Compound, Space group, System, Functional, Result
monoclinic PtInSi2, "P21/c, #14", -, DFT (r2SCAN), net magnetic moment 0.00 μB/atom
hexagonal PdPt9, "P-6m2, #187", -, DFT (r2SCAN), volume 15.3 Å³/atom
orthorhombic La6Co5GeC5, "Pmmm, #47", -, DFT (r2SCAN), bulk modulus 101 GPa
Ti6Cr6SnGe5, P-6, -, "PBEsol+DMFT at 600 K with a fixed double counting, paramagnetic", paramagnet's gap by DMFT 0.0 eV; instantaneous local moment by DMFT 2.86 μB; lasting local moment by DMFT 2.12 μB
monoclinic Ca2Au2O3, "C2/m, #12", -, DFT (r2SCAN), formation energy -1.84 eV/atom
trigonal V3CrGa2N2, "P3m1, #156", (01-11) facet, DFT (r2SCAN), surface energy 1.74 J/m2
orthorhombic BeAl2Sn2N4, "Pmc21, #26", -, r2SCAN+rVV10, formation energy -0.91 eV/atom
monoclinic AlZrMoS5, "Cm, #8", -, r2SCAN+rVV10, formation energy -1.32 eV/atom